First-principles data

Q: What does DFT-PBEsol give for AlAs2FeO6 [R3m]?
A: The volume is 12.1 Å³ per atom.

When unstrained LaAlO3 (perovskite) is measured, the band gap is 5.6 eV (d-state bandgap).
Task: estimate the DFT-PBEsol result for cubic lanthanum aluminum oxide [Pm-3m] (at the lattice parameters of LaFeO3).
Answer: computed band gap 3.38 eV

Q: What does WC give for TlSe-type KInS2 [I4/mcm] (on the lattice of TlInS2)?
A: The hole mass (harmonic mean over directions) is 0.967 m_e.

Task: estimate the SevenNet-0+D3(BJ) (machine-learned potential) result for Sc2ZnSiO6 [P21/c].
Answer: shear modulus (Hill average) 71.69 GPa, Young's modulus (Hill average) 190.3 GPa, Poisson's ratio (Hill average) 0.327, longitudinal speed of sound in a polycrystal 7.660 km/s, transverse speed of sound in a polycrystal 3.884 km/s and elastic Debye temperature 606.5 K

Q: What does PET-OMat-S (machine-learned potential) give for GeSnV2 [Pmmm]?
A: The volume is 16.4 Å³ per atom.

Q: What does PET-MAD-S 1.6 (machine-learned potential) give for CHf2N [R-3m] (+3% biaxial strain in (11-20), no Poisson relaxation)?
A: The energy relative to the unstrained cell is 35.38 meV/atom and the mean in-plane stress, positive in tension is 15.04 GPa.

Task: estimate the DFT-PBEsol result for TiMoCN [P3m1] (+0.5% uniaxial strain along [0001]).
Answer: density of states within about 0.2 eV of the Fermi level 0.885 states/eV per atom, mean Fermi velocity 2.605 10⁵ m/s, energy relative to the unstrained cell 0.325 meV/atom and uniaxial stress, positive in tension 2.002 GPa

Q: What does PET-OMAD-S (machine-learned potential) give for Ge4TiV [F222]?
A: The lowest optical phonon at the zone centre (negative if imaginary) is 102.3 cm⁻¹.

Q: What does DFT-PBEsol give for MoO6S [P4/n]?
A: The computed band gap is 1.33 eV.

Task: estimate the DFT-PBE result for MgZnO2 [P4/mmm] (-1.6% uniaxial strain along [110]).
Answer: lattice constant a 3.025 Å, lattice constant c 4.312 Å, density 5.123 g/cm³, mean distance to the nearest neighbour 2.115 Å, shortest distance from Zn to its first shell of neighbours 2.115 Å and longest distance from Zn to its first shell of neighbours 2.162 Å

Q: What does DFT-PBE give for CrMn11Tb [Imm2]?
A: The energy of formation is 0.02 eV per atom.

Task: estimate the DFT-r2SCAN result for GeSnTa2 [P-6m2].
Answer: volume 27.0 Å³ per atom